DFT (PBEsol) gives ZnAlPO [Pca2₁, no. 29] an E_f of -1.07 eV/atom.
DFT (r2SCAN) gives MgHgS₂ [Pmn2₁, no. 31] a me* of 0.24 m0.
MS0 predicts that LuSb₂O₄Cl [P4/mmm, no. 123] has an E_f of -2.12 eV/atom.
HSEsol gives Ti₃Zn₂Al [P4/mmm, no. 123] (remark: without LO-TO splitting) a highest optical phonon frequency at Γ of 318 cm⁻¹.
DFT (r2SCAN) predicts that V₃PtGeSi₃ [P4mm, no. 99] has a V/N of 13.4 A^3/atom.
rev-vdW-DF2 predicts that Pt₂AuCu [P4mm, no. 99] has a DOS near EF (about ±0.2 eV) of 0.929 states/eV per atom and an average electron speed at the Fermi level of 3.884 10⁵ m/s.
DFT (r2SCAN) gives MgBeZnSe₃ [P3m1, no. 156] (remark: without LO-TO splitting) a highest optical phonon frequency at Γ of 517 cm⁻¹.
CHGNet 0.3.0 (machine-learned potential) predicts that Rb₂CsKAg₄S₄ [C2/m, no. 12] (-1% biaxial strain in the (100) plane) has an E_strained − E_unstrained of 1.142 meV atom⁻¹ and an avg. in-plane stress (+ = tension) of -0.606 GPa.
DFT (PBEsol) predicts that PtRh2Zn [Cmmm] has a transverse wave speed cT in a polycrystalline solid of 2.708 km s⁻¹ and a Debye temperature ΘD from the average sound velocity of 376.0 K.
LC-ωPBE predicts that Cs2ScInI4Br2 [P-1] has a calculated Eg of 7.45 eV.
DFT (r2SCAN) gives Ca2Cu3Si [R-3m] a phonon-limited in-plane resistivity ρab at 300 K of 27.19 μΩ cm, a phonon-limited resistivity along the c axis at 300 K of 18.32 μΩ cm, a dimensionless electron–phonon coupling λel-ph of 0.457 and a mean free path le of conduction electrons at 300 K of 6.289 nm.
r2SCAN+SOC predicts that Cs2AgTlCl5F [I4mm] has an E_f of -1.60 eV/atom.
HSEsol gives CsBiSeTe [R3m, no. 160] a V/N of 36.0 A^3/atom.
PET-OMat-S+D3(BJ) (machine-learned potential) gives VBiO₅ [C2/c, no. 15] (+1.5% biaxial strain in the (001) plane, other dimensions held) an E_strained − E_unstrained of 2.240 meV atom⁻¹ and an avg. in-plane stress (+ = tension) of 1.434 GPa.
hybrid DFT (HSE06) gives Cd₅STe₃Se [P1, no. 1] a V/N of 31.8 A^3/atom.
DFT (PBEsol) gives FeB-type MnB [Pnma] (+2% biaxial strain in the (100) plane) (remark: without LO-TO splitting) a highest optical phonon frequency at Γ of 734 cm⁻¹.